DFT results

Compound; System; Method; Remark; Result
an O vacancy near the interface of amorphous Al2O3 on amorphous In3GaZn2O8; 2.6 Å into the amorphous In3GaZn2O8 from interface 1, total charge +1, reaction: H in the O vacancy → the vacancy + H on a nearby anion; r2SCAN; "one path at one site in one model; an end point may not be fully relaxed; may include a change elsewhere in the stack; more than one step, with one saddle converged; the path dips below its end; the products have a lower arrangement; not checked against measurements"; reverse reaction barrier 1.13 eV
regular N atom near the interface of nitrided SiO2 on the polar faces of 4H-SiC; 1.1 Å into the amorphous SiO2 from interface 1, the Si face, (0001), of 4H-SiC against nitrided SiO2, total charge +1, reaction: H in a bond of the channel → H on the interface's N; r2SCAN; "one path at one site in one model; the products have a lower arrangement; not checked against measurements"; "reverse reaction barrier 1.22 eV; energy of reaction (final minus initial state) -0.75 eV"
ordinary oxygen site in the vicinity of the interface of amorphous HfO2 on amorphous InGa3Zn2O8; 3.4 Å into the amorphous HfO2 from interface 1, total charge +1, reaction: O-H → H on another O, sought towards the channel's middle; HISS; "one path at one site in one model; an end point may not be fully relaxed; may include a change elsewhere in the stack; the path dips below its end; not checked against measurements"; "reverse reaction barrier 0.81 eV; energy of reaction (final minus initial state) -0.19 eV"
Si dangling bond, Si_3 backbonds, near the SiO2/Si0.75Ge0.25(001) interface with Si0.75Ge0.25 pseudomorphic to Si; 0.8 Å into the Si0.75Ge0.25 from interface 2, total charge 0, reaction: Si• + H2 → Si-H + H; HISS; "one path at one site in one model; the released atom ends up bonded, not free; an end point may not be fully relaxed; the path dips below its end; the same calculation in HSE06 missed its lab check"; "reverse reaction barrier 0.88 eV; energy of reaction (final minus initial state) 0.30 eV"
an N vacancy near the interface of SiO2 on GaN(1-100); 0.5 Å into the GaN from interface 1, total charge +1, reaction: the N vacancy + H2 → 2 H on its cations; r2SCAN; "one path at one site in one model; not checked against measurements"; reverse reaction barrier 1.84 eV
H-covered Si(001)-2×1; "reaction SiH3CH3(g) + H* → SiH2CH3* + H2(g) (exchange with a surface group; the two bonds swap partners) at a surface Ge atom next to Si, 2.36 nm² cell"; HSE06-D3(BJ)//r2SCAN+rVV10 with a CCSD(T) cluster correction; "not checked against measurements; a state may be no true minimum"; Ea,rev (from adsorbed products) 2.47 eV
clean (2×2)-reconstructed GaAs(111)B surface; reaction In(CH3)3(g) → In(CH3)2* + CH3* (dissociative adsorption) at two atoms of one trimer (bare As and bare As), lateral cell area of 1.66 nm²; r2SCAN+rVV10; "this method missed its lab check on barriers; other bonds change too"; activation energy of the reverse reaction 0.62 eV
(110) surface of niobium carrying 4.9 Cl per nm² on the terrace; etch step *NbOCl2 + *Cl → NbOCl3(g) (the Nb is an adatom, and takes Cl from the terrace), A = 1.23 nm² per surface cell; rev-vdW-DF2//r2SCAN+rVV10; not checked against measurements; "Ea,rev (from the adsorbed products) 0.30 eV; overall activation energy with desorption included, taken as the largest climb from any state to a later one 4.48 eV"
an O vacancy near the interface of HfO2/SiO2 on Si0.75Ge0.25(001) strained to Si; 0.7 Å into the amorphous SiO2 from interface 1, the upper (001) face of Si0.75Ge0.25 against SiO2, total charge 0, reaction: Si-Si + H2 → Si-H + H-Si; HSE06; "one path at one site in one model; not checked against measurements"; reverse reaction barrier 2.41 eV
bare amorphous InGaZnO4 surface; "etch step *GaF2 + HF(g) → *GaF2-F + H (on 1 O) (HF splitting its H-F bond; once the site has reacted with 2 HF), A = 1.16 nm² per surface cell"; RPBE//r2SCAN+rVV10; "not checked against measurements; a lower path may exist; a surface atom is also pulled from its site; one patch of a glass that a learned potential made; other bonds change too; the product isn't quite the equation's"; activation energy of the reverse reaction 0.93 eV
a-HfO2 with 6.7 F/nm²; etch step *HfF4 + HF(g) → *HfF4-F + H (on 1 O) (HF splitting its H-F bond), seven-coordinate hafnium site, initial bond distances 1.96, 2.03, 2.03 Å to oxygen and 2.16, 2.18, 2.25, 2.43 Å to fluorine, 1.19 nm² cell; r2SCAN+rVV10; "not checked against measurements; a barrierless path may exist; a higher saddle may lie on the way; one patch of a glass that a learned potential made; one site of one small amorphous model; other bonds change too; the product isn't quite the equation's; the saddle covers only a later part of the step; the saddle covers only part of the step; the surface is metastable, as it has a lower form"; activation energy of the reverse reaction 0.15 eV
Si dangling bond with two Si and one O back bonds near the Si(001)/SiO2 interface; 1.2 Å into the Si from interface 1, total charge 0, reaction: Si• + H2S → Si-SH + H; r2SCAN+rVV10; "one path at one site in one model; the bonds that change differ from those named; the released atom ends up bonded, not free; not checked against measurements"; reverse reaction barrier 1.03 eV
silicon dangling bond with two Si neighbors and one O neighbor, near the interface of a HfO2/SiO2 bilayer on Si(001); 0.6 Å into the Si from interface 1, the upper (001) face of Si against SiO2, total charge 0, reaction: Si-H → H in one of that atom's back bonds; RPBE; "one path at one site in one model; the end is hardly a minimum; the same calculation in HSE06 missed its lab check"; "reverse reaction barrier 0.00 eV; energy of reaction (final minus initial state) 1.99 eV"
OH-covered a-SiO2 with 4.1 OH nm⁻²; "reaction O-SiH(NMe2)2* → O-SiH(NMeCH2)* + HNMe2 (hydrogen transfer between ligands; following O-H* + SiH(NMe2)3 → O-SiH(NMe2)2* + HNMe2; the grafted Si is bonded to one O of the surface), lateral cell area of 1.45 nm²"; RPBE//r2SCAN+rVV10; "not checked against measurements; one patch of a glass that a learned potential made; other bonds change too"; "activation energy of the reverse reaction starting from the adsorbed products 0.88 eV; overall reaction barrier, maximum energy rise from any state to a subsequent state, including product desorption 2.35 eV"
Si(001) surface covered with Si2N2O; Si dangling bond (backed by three Si, a centre of the Pb family) near the interface, 0.8 Å into the Si from interface 1, total charge 0, reaction: Si-H → H in one of that atom's back bonds; HISS; "one path at one site in one model; the products have a lower arrangement; the same calculation in HSE06 missed its lab check"; "reverse reaction barrier 0.09 eV; energy of reaction (final minus initial state) 1.81 eV"
non-defect Si-O bond near the interface of a-SiO2 covered by a-La2O3; 2.7 Å into the amorphous SiO2 from interface 1, total charge 0, reaction: Si-O + a free H atom → Si• + H-O; r2SCAN; "one path at one site in one model; an end point may not be fully relaxed; may include a change elsewhere in the stack; more than one step, with one saddle converged; not checked against measurements"; reverse reaction barrier 0.31 eV
near-interface oxygen vacancy in a-Al2O3/a-SiO2; 2.6 Å into the amorphous Al2O3 from interface 1, total charge +1, reaction: H in the O vacancy → the vacancy + H on a nearby anion; HISS; "one path at one site in one model; the products have a lower arrangement; not checked against measurements"; "reverse reaction barrier 0.65 eV; energy of reaction (final minus initial state) 3.22 eV"
ordinary oxygen site in the vicinity of the interface of amorphous Al2O3 on amorphous InGa3Zn2O8; 2.8 Å into the amorphous InGa3Zn2O8 from interface 2, total charge +1, reaction: O-H → H on another O, sought towards the channel's middle; r2SCAN; "one path at one site in one model; the products have a lower arrangement; not checked against measurements"; "reverse reaction barrier 0.18 eV; energy of reaction (final minus initial state) 0.19 eV"
4H-SiC(000-1) with single-bilayer steps and hydrogen passivation everywhere but the reaction site; reaction Br* + H* → HBr(g) (recombinative desorption) at an atom of a step's edge and the lower terrace's nearest (Si-Br and C-H), lateral cell area of 2.62 nm²; r2SCAN+rVV10; "this method missed its lab check on barriers; a spin crossing wasn't calculated; other bonds change too"; "activation energy of the reverse reaction starting from the adsorbed products 0.34 eV; overall reaction barrier, maximum energy rise from any state to a subsequent state, including product desorption 4.56 eV"
GaN(0001), with three Cl for every four top Ga atoms; etch step *GaCl + *N + HF(g) + HF(g) → *GaCl-F + *N-H + HF(g) (HF splitting its H-F bond over GaCl and N, with a second HF as the proton's relay), initial d(N–Ga) = 1.93, 1.94, 1.95, 1.98 Å at one N site, 1.05 nm² supercell; ωB97M-V//r2SCAN+rVV10; "not checked against measurements; a higher saddle may lie on the way; other bonds change too; the polar slab has an unscreened field; the product isn't quite the equation's; the saddle covers only a later part of the step; the saddle covers only part of the step"; reverse activation energy from an intermediate 0.84 eV
β-Si3N4(0001) surface with 6.0 NH2 groups and 6.0 NH groups per nm²; "etch step (*N)2SiF2 + HCOOH(g) → (*N)SiF2(OCHO) + *NH (HCOOH breaking the Si-N back bond; once the site has reacted with 1 HF; the site also has a dative bond to *NH2), 1.50 nm² slab model"; HSE06-D3(BJ)//r2SCAN+rVV10 with a ωB97M-V cluster correction; "r2SCAN+rVV10 missed its lab check on barriers; other bonds change too"; reverse barrier height 3.20 eV
O-vacancy defect near the interface of an amorphous SiO2 film on amorphous InGaZnO4 (model #2); 1.8 Å into the amorphous SiO2 from interface 1, total charge 0, reaction: Si-Si + HF → Si-F + H-Si; r2SCAN; "one path at one site in one model; may include a change elsewhere in the stack; not checked against measurements"; reverse reaction barrier 3.84 eV
clean Si(001) 2×1; "reaction P (second layer) + Si (top layer) → P (top layer) + Si (second layer) (direct exchange between the top two layers; the two bonded atoms swap places directly, with no adatom or vacancy to help), lateral cell area of 2.36 nm²"; HSE06-D3(BJ)//r2SCAN+rVV10; "not checked against measurements; a bare dimer is flat rather than buckled in some state; a structure isn't fully relaxed; its electronic state is in doubt"; activation energy of the reverse reaction 2.17 eV
near-interface oxygen vacancy in a-Al2O3/a-InGaZnO4; 2.0 Å into the amorphous Al2O3 from interface 1, total charge +1, reaction: H in the O vacancy → the vacancy + H on a nearby anion; HSE06; "one path at one site in one model; the products have a lower arrangement; not checked against measurements"; "reverse reaction barrier 0.98 eV; energy of reaction (final minus initial state) 1.28 eV"
Ge dangling bond with two Ge and one O back bonds near the Ge(001)/Al2O3 interface; 0.3 Å into the Ge from interface 2, the lower (001) face of Ge against Al2O3, total charge 0, reaction: Ge• + HF → Ge-F + H; RPBE; "one path at one site in one model; the released atom ends up bonded, not free; a doubtful saddle; no saddle lies above both ends; not checked against measurements"; reverse reaction barrier 0.22 eV
vacant O site near the boundary between Al2SiO5 and GaN(0001); 5.0 Å into the amorphous Al2SiO5 from interface 1, the Ga face, (0001), of GaN against Al2SiO5, total charge +1, reaction: H in the O vacancy → the vacancy + H on a nearby anion; HSE06; "one path at one site in one model; the products have a lower arrangement; not checked against measurements"; "reverse reaction barrier 0.45 eV; energy of reaction (final minus initial state) 1.95 eV"
an O vacancy near the interface of amorphous HfO2 on amorphous InGaZn4O7; 6.6 Å into the amorphous InGaZn4O7 from interface 2, total charge +1, reaction: H in the O vacancy → the vacancy + H on a nearby anion; HISS; "one path at one site in one model; an end point may not be fully relaxed; the products have a lower arrangement; not checked against measurements"; reverse reaction barrier 1.02 eV
bare rutile SnO2(110); reaction SiMe3(NMe2) → SiMe3* + NMe2* (dissociative adsorption), lateral cell area of 1.29 nm²; RPBE//r2SCAN+rVV10; "r2SCAN+rVV10 missed its lab check on barriers; a spin crossing wasn't calculated; charge probably enters the slab's conduction band, so it's sensitive to the k-mesh and method; sensitive to the slab's thickness; the path was followed in a higher electronic state"; activation energy of the reverse reaction 2.01 eV
near-interface oxygen vacancy in a-HfO2/a-SiO2; 0.8 Å into the amorphous SiO2 from interface 1, total charge +2, reaction: H in the O vacancy + H on a nearby anion → the vacancy + H2; r2SCAN; "one path at one site in one model; an end point may not be fully relaxed; may include a change elsewhere in the stack; more than one step, with one saddle converged; the products have a lower arrangement; not checked against measurements"; reverse reaction barrier 1.10 eV
fluorinated α-Al2O3(0001), with 5.1 terminal F and 5.1 bridging F per nm²; etch step *AlF2 + HF(g) → *AlF2-F + H (on 1 O) (HF splitting its H-F bond), 1.37 nm² slab model; HSE06-D3(BJ)//r2SCAN+rVV10; "not checked against measurements; a higher saddle may lie on the way; other bonds change too; the product isn't quite the equation's"; reverse barrier height 0.27 eV
SiO2 on biaxially strained Si0.5Ge0.5(001) (in-plane lattice constant of Si); Si dangling bond (backed by two Si and one Ge, a model of the Pb1 centre) near the interface, 1.0 Å into the Si0.5Ge0.5 from interface 1, total charge +1, reaction: Si-H + H on an anion → bare Si + H2; r2SCAN; "one path at one site in one model; the products have a lower arrangement; a lower spin state wasn't relaxed; the same calculation in HSE06 missed its lab check"; reverse reaction barrier 0.42 eV
As dangling bond with one As, one Ga and one In back-bond near the Al2O3/As-terminated In0.5Ga0.5As(001) interface; 1.4 Å into the In0.5Ga0.5As from interface 2, the lower As-terminated (001) face of In0.5Ga0.5As against Al2O3, total charge 0, reaction: among the atoms of As• + H2O, a step that breaks O-H and forms As-H; r2SCAN; "one path at one site in one model; a more direct path may be much lower; not checked against measurements"; reverse reaction barrier 0.32 eV